## CsHgTaCl6 (#149)
r2SCAN+rVV10 results
dNN(Ta–Cl): 2.36 Å
dNN(Hg–Cl): 3.38 Å
dNN(Cs–Cl): 3.47 Å

## C2H11N2O4P (P21/c)
r2SCAN with spin–orbit coupling results
VB spin splitting: 0.00 meV
coefficient α of the SOC-induced valence-band spin splitting: 0.00 eV Å
spin-orbit-induced spin splitting in the conduction band: 0.00 meV
spin-splitting coefficient α for conduction electrons: 0.00 eV Å

## Ca4PtCu3 (#25)
r²SCAN results
bulk modulus B0: 46 GPa

## La2Rh3ZnGa4 (#115)
r²SCAN results
unsigned quadrupole coupling constant (QCC) of Zn: 2.50 MHz
highest-frequency Zn NQR line: 0.749 MHz

## BaAg2O2 (#141)
r²SCAN results
conduction-band effective mass: 0.84 m_e

## EuCuAs (P63/mmc)
r²SCAN results
unsigned quadrupole coupling constant (QCC) of Cu: 44.4 MHz
highest-frequency Cu NQR line: 22.2 MHz
arsenic electric field gradient (Vzz): -4.98 ×10²¹ V/m²
asymmetry parameter η of the As EFG tensor: 0.00
unsigned quadrupole coupling constant (QCC) of As: 37.5 MHz
highest-frequency As NQR line: 18.7 MHz

## La5Sn2NTe (P4/mmm)
r2SCAN+rVV10 results
number of electrons in occupied 5p states per Te atom: 4.5
centroid of the occupied Te 5p PDOS (EF = 0): -3.69 eV

## Zr6AuGa (#200)
r²SCAN results
electronic density of states N(EF) with SO coupling: 0.93 per eV per atom

## C14H20CoN18S2 (#2)
r2SCAN+rVV10 results
magnetic moment: 0.1 Bohr magnetons per atom

## Mg6NiO8 (Fm-3m)
r2SCAN+U results
elastic shear modulus: 116 GPa
Young's modulus (Y): 279 GPa
Poisson's ratio ν: 0.20
crystal density: 3.82 g/cm³
bulk modulus −V(∂P/∂V): 155 GPa
universal anisotropy factor AU: 0.03

## lutetium manganite (#185)
r2SCAN+U shifted to the HSE06 gap results
index of refraction at 589 nm for light polarized perpendicular to the c-axis: 2.18
refractive index at 589 nm for light polarized along c: 2.27

## Zn2GaTe4 (I-42m)
r2SCAN+rVV10 results
free-carrier plasma energy without interband screening: 3.04 eV
minimum unscreened plasma energy over polarizations: 2.95 eV
energy of the lowest-lying plasmon: 15.28 eV
solar-weighted absorptance of an optically thick sample: 69 %
daylight transmittance of a 10 nm film: 79 %
bandwidth of hyperbolic dispersion: 0.00 eV

## RbTcH2Cl8 (#2)
r²SCAN results
Curie transition temperature: 105 K
TMF: 199 K
Curie–Weiss temperature: 199 K
width of the magnon spectrum: 98 meV

## Sr2SnO2S2 (#12)
HSE06 results
calculated Eg^dir: 3.68 eV
calculated SOC-corrected band gap: 3.48 eV
calculated minimum direct band gap with spin-orbit coupling: 3.69 eV

## C16H21ClNRu (P-1)
r2SCAN+rVV10 results
volume per atom: 9 Å³ per atom

## ZrNb2B4 (#71)
r²SCAN results
R(450 nm): 47 %
R(550 nm): 50 %
R(633 nm): 55 %
R(650 nm): 55 %

## Zr2AuZn3 (Fmmm)
r²SCAN results
Zr 4d contribution to N(EF) in states per eV per Zr atom: 1.09
Au 5d contribution to N(EF) in states per eV per Au atom: 0.10
Zn 3d contribution to N(EF) in states per eV per Zn atom: 0.016

## Mn2FeB2 (Cmmm)
r²SCAN results
R(450 nm): 49 %
R(550 nm): 55 %
R(633 nm): 60 %
R(650 nm): 61 %

## RbNa2H3 (#71)
r2SCAN shifted to the HSE06 gap results
refractive index n along [100] at λ = 589 nm: 1.68
index of refraction along b at a wavelength of 589 nm: 1.66
refractive index at 589 nm for light polarized along c: 1.69

## TlFeSe2 (#12)
r2SCAN+rVV10 results
effective mass of electrons at an angle of 14° to the normal of the ab plane: 2.0 m_e
electron effective mass along b: 2.1 m_e
electron effective mass at 14° from the a axis: 5.6 m_e

## ZnAu2F8 (#14)
r²SCAN results
electron effective mass for density of states calculations: 3.3 m_e
effective conduction band density of states (300 K): 1.5e+20 per cm³
CB1–CB2 separation: 0.00 eV
mh*: 5.0 m_e
density-of-states mass md* for holes: 11 m_e
Nv at room temperature: 8.7e+20 per cm³

## Mo12P7 (#174)
r²SCAN results
imaginary part of the interband dielectric function at 0.5 eV: 100
imaginary part of the interband dielectric function at 0.75 eV: 72
imaginary part of the interband dielectric function at 1 eV: 63
imaginary part of the interband dielectric function at 1.25 eV: 47
imaginary part of the interband dielectric function at 1.5 eV: 35
imaginary part of the interband dielectric function at 2 eV: 29

## SrCaMg2F8 (I-4)
r²SCAN results
strontium electric field gradient (Vzz): -1.64 ×10²¹ V/m²
asymmetry parameter η of the Sr EFG tensor: 0.00
unsigned quadrupole coupling constant (QCC) of Sr: 12.1 MHz
highest-frequency Sr NQR line: 2.02 MHz
calcium electric field gradient (Vzz): -0.38 ×10²¹ V/m²
asymmetry parameter η of the Ca EFG tensor: 0.00

## Mg3Pt3In2 (#193)
r²SCAN results
unsigned quadrupole coupling constant (QCC) of In: 16.6 MHz
highest-frequency In NQR line: 2.77 MHz

## CaPd6Bi2 (#164)
r²SCAN results
calculated SOC-corrected band gap: 0.00 eV

## Zn4B6O12Te (#217)
HSE06 results
calculated Eg^dir: 6.05 eV
calculated SOC-corrected band gap: 5.90 eV
calculated minimum direct band gap with spin-orbit coupling: 5.90 eV

## Sr2ZnP (Amm2)
r2SCAN+rVV10 results
ΔEf: -0.8 eV/atom

## Bi2HgNpO8 (#65)
r²SCAN results
ε1 at 633 nm: 4.9
absorptive part ε2 of the complex permittivity for 633 nm light: 1.7

## Nb5Mn3 (#123)
r²SCAN results
electronic DOS at the Fermi energy: 0.46 per eV per atom

## SrLa2SnC (#123)
r²SCAN results
reflectance trough wavelength: 600 nm
minimum reflectance of the dip: 39 %

## Fe2CoPt2 (#12)
r²SCAN results
dNN(Fe–Co): 2.59 Å
dNN(Fe–Pt): 2.61 Å

## Cs2PbS2 (#14)
r2SCAN+rVV10 results
barycentre of the filled part of the S 3p band referenced to the valence band edge Ev: -1.37 eV